Simulation summary

AlCuSSe [I212121], substitutional N on the Se site by r2SCAN with HSE06 band edges (remark: further charges may be stable) => trap level Et − Ev (0/-) 0.59 eV, trap depth Ec − Et (0/-) 2.03 eV
Cu2ZnSn0.5Ge0.5S4 [Pmn21], randomly substituted solid solution by DFT (r2SCAN) => average nearest-neighbor distance d(Sn–S) 2.42 Å, average nearest-neighbor distance d(Ge–S) 2.26 Å
Mo(Se1−xTex)2 (x = 0.3635) [R3m], randomly substituted solid solution by hybrid DFT (HSE06) => calculated Eg 1.4 eV
half-Heusler RuSbV [F-43m], vanadium vacancy by r2SCAN with HSE06 band edges => FWHM at 300 K of the luminescence from hole capture by a centre of charge -3 0.21 eV
β-Ga2O3 [C2/m], B on Ga's site, site 4i at 0.09 0 0.29 by r2SCAN with HSE06 band edges => no. of unpaired electrons for defect charge +1 1, no. of unpaired electrons for defect charge 0 0.00
wurtzite GaN [P63mc], Al on Ga's site next to Fe on Ga's site by hybrid DFT (HSE06) => Eb (Al_Ga^{0} + Fe_Ga^{0} → (Al_Ga–Fe_Ga)^{0}, isolated defects minus complex) 0.01 eV, Eb (Al_Ga^{0} + Fe_Ga^{-} → (Al_Ga–Fe_Ga)^{-}, isolated defects minus complex) 0.03 eV
S4SnSr2 [Ama2], neutral Sn vacancy, in the tin-rich limit by r2SCAN+rVV10 (remark: ends as S on Sn's site beside a vacancy of S) => E_form 3.5 eV
La10Se19 [P42/n], substitutional P on the Se site, Wyckoff position 8g (0.07, 0.61, 0.75), chemical potential limit giving the lowest defect formation energy by r2SCAN+rVV10 with HSE06 band edges (remark: further charges may be stable) => defect formation energy at the valence band maximum (q = +1) 0.17 eV, defect formation energy at the valence band maximum (q = -1) 0.70 eV
(0001) GaO2Pt surface [R-3m], O-terminated, with Ga beneath and, on the other side, Pt-terminated, with O beneath by DFT (r2SCAN) => average surface energy of the two slab faces 2.59 J/m2, average of the principal surface stresses (mean of both faces, tension positive) 1.7 N/m
(10-10) B2F2O3Sn surface [P31m], terminated by a half layer of SnO, with BF beneath by DFT (r2SCAN) => depth of empty surface states below the conduction band minimum 0.38 eV, half the trace of the surface stress tensor (tensile positive) 0.8 N/m
trirutile Bi2MgO6, Bi vacancy, host decomposition products as atomic reservoirs by r2SCAN with HSE06 band edges (remark: further charges may be stable) => energy of defect formation with the Fermi level at the gap centre 2.75 eV
Ca3(PO4)2 [R-3m], N on O's site, site 18h at 0.16 0.84 0.57, in the growth that favours it most by r2SCAN with HSE06 band edges (remark: further charges may be stable) => energy of defect formation with the Fermi level at the gap centre 1.12 eV
Ba2SiTe2Se2 [P21/m], (10-1) surface, ending in Ba over Te by r2SCAN+rVV10 => calculated E_gap at the surface 1.88 eV
CrO4Sr [I41/a] by r2SCAN with HSE06 band edges (remark: only lower bounds) => p-type Fermi-level pinning energy relative to the valence band maximum 1.77 eV, n-type Fermi-level limit below the conduction band edge -0.62 eV
Fr3Bi2Cl9 [P-3m1], neutral Fr vacancy, site 1a at 0 0 0, Fr-rich by r2SCAN+rVV10 => E_form 5.4 eV
N10Si7Sr [Pc], substitutional C on the N site, Wyckoff position 2a (0.63, 0.13, 0.3) by r2SCAN with HSE06 band edges => trap level Et − Ev (3+/2+) 0.77 eV, trap depth Ec − Et (3+/2+) 4.55 eV, trap level Et − Ev (2+/+) 0.96 eV, trap depth Ec − Et (2+/+) 4.36 eV, trap level Et − Ev (+/0) 0.99 eV, trap depth Ec − Et (+/0) 4.33 eV
(001) CuGa4InSe8 surface [P-42m], terminated by a half layer of Cu, with 2 Se beneath, from the bulk band edges by hybrid DFT (HSE06) => electron affinity 4.4 eV
(010) BaS5Sn2 surface [Pccn], BaS-terminated, with S beneath and, on the other side, S-terminated, with Sn beneath by r2SCAN+rVV10 => average surface energy of the two slab faces 0.56 J/m2, average of the principal surface stresses (mean of both faces, tension positive) 0.5 N/m
Tl2Sn2S3 [C2/c], (100) surface, ending in half a plane of S over TlSn, from the bulk band edges by hybrid DFT (HSE06) => ionisation energy 5.2 eV
layered perovskite O4Sr2V by DFT (r2SCAN) => total magnetic moment per atom 0.1 Bohr magnetons per atom
W2SeS3 [Pm], W vacancy, site 1b at 0.49 0.5 1.0 by r2SCAN+rVV10 with HSE06 band edges (remark: further charges may be stable) => trap level Et − Ev (0/-) 0.41 eV, trap depth Ec − Et (0/-) 1.13 eV, trap level Et − Ev (-/2-) 0.82 eV, trap depth Ec − Et (-/2-) 0.71 eV, trap level Et − Ev (2-/3-) 1.30 eV, trap depth Ec − Et (2-/3-) 0.23 eV
perovskite BaZrS3 [Pnma], interstitial H, in the growth that favours it most by r2SCAN+rVV10 with HSE06 band edges => energy of defect formation with the Fermi level at the gap centre 0.64 eV
InPPt5 [P4/mmm], neutral P vacancy, in the phosphorus-rich limit by DFT (r2SCAN) => E_f (unrelaxed) 3.30 eV, total moment difference (final − initial) 0.0 μ_B
Mg4CuGa [I422], (100) surface, ending in half a plane of CuGa over 2 Mg by DFT (r2SCAN) => half the trace of the surface stress tensor (tensile positive) 0.4 N/m
(20-21) Co6LaSi4 surface [P-6m2], Si-terminated, with Co2Si2 beneath by DFT (r2SCAN) => WF 4.2 eV
AgHf2 [I4/mmm], Mn at infinite dilution by DFT (r2SCAN) (remark: it replaces Ag; with a chemical potential of -0.32 eV for the replaced atom) => E_sol relative to the pure solute element 0.40 eV
(110) AlCuSTe surface [I212121], CuAlTe2-terminated, with CuAlS2 beneath, from the bulk band edges by hybrid DFT (HSE06) => ionisation energy 5.8 eV
(10-14) O12S3Y2 surface [R-3c], YO2-terminated, with O beneath, from the bulk band edges by DFT (r2SCAN) => ionisation energy 7.7 eV
NbCoRuZn [F-43m], (111) surface, ending in Zn over Ru by DFT (r2SCAN) => WF 4.5 eV
La0.2Bi1.8Sn2O7 [Fd-3m], random alloy by DFT (r2SCAN) (remark: The cell didn't keep the structure that is given, since the atoms of one kind of site moved 0.35 Å together, so its values are those of a distorted form) => mixing enthalpy -19.0 meV/atom, Ω (regular solution model) -1.159 eV per shared site, volumetric mass density 8.12 g/cm3, volume in excess of the Vegard's law prediction 2.5 %
(0001) BBaF2GaO3 surface [P63/m], F-terminated, with Ba beneath, from the bulk band edges by DFT (r2SCAN) => ionisation energy 6.4 eV
Ba5Re3O15Cl [P63cm], K on Ba's site, site 6c at 0.26 0 0.24 by r2SCAN with HSE06 band edges => no. of unpaired electrons for defect charge +2 1, no. of unpaired electrons for defect charge +1 0.00, no. of unpaired electrons for defect charge 0 1, no. of unpaired electrons for defect charge -1 0.00